SiO2/Si3N4 interface, Si atom (bonded to 3 N at 1.80 to 2.12 Å; 3.4 Å from the defect's centre; 6.3 Å into the amorphous Si3N4 from the other interface) at an N vacancy (charge -2; spin moment 1 μB; 4.6 Å into the amorphous Si3N4 from the interface) in a stack by PBEsol ΔSCF on HSE06 geometries (remark: atoms' shifts narrowly missed their lab check; one small model of the interface; the mean of any spin-split line; atoms move off their sites; the frozen core made Si's shifts 12% too large in test molecules) → ΔEB(Si 2p) relative to the same atom in the defect-free system -2.40 eV
nitrided SiO2 on the (0001) and (000-1) faces of 4H-SiC, Si atom (bonded to 3 C at 1.97 to 2.01 Å; 3.0 Å from the defect's centre; 0.5 Å into the 4H-SiC from the interface at the Si face (0001) of 4H-SiC) at an O vacancy with added H (charge -1; 1.6 Å into the amorphous SiO2 from the interface at the Si face (0001) of 4H-SiC) in a stack by PBEsol ΔSCF on HSE06 geometries (remark: atoms' shifts narrowly missed their lab check; one small model of the interface; a lower structure may be missing; the frozen core made Si's shifts 12% too large in test molecules) → ΔEB(Si 2p) relative to the same atom in the defect-free system -2.35 eV, initial-state component of the Si 2p CLS vs. the same atom in the defect-free cell -1.92 eV, final-state relaxation contribution to the Si 2p BE shift vs. the same atom with no defect -0.43 eV